Computed values

compound, theory, remark, Γex per path for step descent at 25 °C [s⁻¹], Γex per path for step descent at 100 °C [s⁻¹], Γex per path for step descent at 250 °C [s⁻¹], Γex per path for step descent at 400 °C [s⁻¹]
a single Nb adatom at a close-packed step of Mo(110), transition-state theory on r²SCAN+rVV10, "this method missed its lab check on barriers; the slab's magnetism may be an artefact; the prefactor is assumed, and may be tenfold off", 1.4, 370, 220000, 7.6e+06
a single Cr adatom at a B step (with a triangular microfacet) of Hf(0001), transition-state theory on r²SCAN+rVV10 with PBEsol's prefactor, "this method missed its lab check on barriers; the slab's magnetism may be an artefact; the prefactor is assumed, and may be tenfold off", 1.7, 440, 250000, 8.5e+06
Ru monomer at a close-packed step on Pd(100), transition-state theory on RPBE with PBEsol's prefactor, "the same calculation in r2SCAN+rVV10 missed its lab check on barriers; the adatom is metastable, as it's lower once it enters or rearranges the surface; the slab's magnetism may be an artefact; the prefactor is assumed, and may be tenfold off", 1.3e+07, 1.6e+08, 2.7e+09, 1.3e+10
single Hf adatom at a triangular-microfacet step edge (B step) on the (111) face of Al, transition-state theory on PBEsol with r²SCAN+rVV10's prefactor, "the same calculation in r2SCAN+rVV10 missed its lab check on barriers; the adatom is metastable, as it's lower once it enters or rearranges the surface; the prefactor is assumed, and may be tenfold off; only a scale, as the barrier is under 3 kT", 7.1e+11, 8.6e+11, 1.1e+12, 1.2e+12
a single Al adatom at a close-packed step of Ta(110), transition-state theory on r²SCAN+rVV10 with PBEsol's prefactor, "this method missed its lab check on barriers; the program warned about an electronic state; the slab's magnetism may be an artefact; the prefactor is assumed, and may be tenfold off", 68000, 2.5e+06, 1.6e+08, 1.5e+09
Fe monomer at a close-packed step on Cu(100), transition-state theory on RPBE with r²SCAN+rVV10's prefactor, "the same calculation in r2SCAN+rVV10 missed its lab check on barriers; the prefactor is assumed, and may be tenfold off", 690000, 1.6e+07, 5.5e+08, 4e+09